Computed values

Calculations on a H_i-Va_Ga pair in GaN (charge 0, spin 1, about Cs symmetry, nucleus: Ga with 4 N at 1.93 to 1.95 Å, 1.93 Å from the atom with the most spin, mean of 2 alike, the lower in isotropic coupling's size of 2 such) with PBEsol on HSE06 geometries yield a quadrupole coupling eQVzz/h of ⁶⁹Ga of 10.2 MHz and a net spin on the atom (in its Voronoi cell) of -0.002 electrons.
With harmonic transition-state theory on rev-vdW-DF2, we obtain for the reaction Si(CH3)2(N(CH3)2)* → Si(CH3)(N(CH3)2)* + CH3* on Mo(110) (remark: this method missed its lab check on barriers) a log10 of the forward rate constant in s⁻¹ (200 °C) of 7.2, a log10 of the forward rate constant in s⁻¹ (300 °C) of 8.2, a log10 of the forward rate constant in s⁻¹ (400 °C) of 9.0 and a log10 of the backward rate constant in s⁻¹ (300 °C, per site at unit coverages) of 3.5.